Computed values

Calculations on Bi3Te2Se2 [C2/m] with r2SCAN+rVV10 yield a density ρ of 7.50 g/cm³, a formation energy ΔEcp relative to the most competing phases of 75 meV atom⁻¹, an atomization energy per atom of 2.83 eV per atom and a total DOS at the Fermi energy of 0.41 per eV per atom. With r2SCAN+rVV10, we obtain for Sr2Pt3ZnSi4 [P-4m2] a cell volume per atom of 18.2 Å3/atom.